H at the Σ = 9 (114)[1-10] symmetric tilt grain boundary in bcc W, 1.17 solute atoms per nm² / r2SCAN meta-GGA (remark: this method missed its lab check) / min. E_seg, E(most stable segregation site) − E(most stable site in bulk W): -1.07 eV